First-principles data

compound & symmetry & system & theory & remark & lattice contribution to thermal conductivity at room temperature including boundary scattering with L$_b$ = 20 nm [W/(m K)] & lattice contribution to thermal conductivity at room temperature including boundary scattering with L$_b$ = 100 nm [W/(m K)] & lattice contribution to thermal conductivity at room temperature including boundary scattering with L$_b$ = 1000 nm [W/(m K)] \\
\hline
3C-SiC & F-43m & interstitial P, charge +1, no free-carrier scattering, 1e20 defects/cm³ & HSE06 (partly with r2SCAN force constants) + T-matrix and Boltzmann transport & the same calculation in r2SCAN missed its lab check on dopants that give free carriers; the defect's scattering is probably a little low; may not be converged in the phonon mesh; from a small supercell, whose images affect the defect strongly & 26.5 & 51.4 & 82.2 \\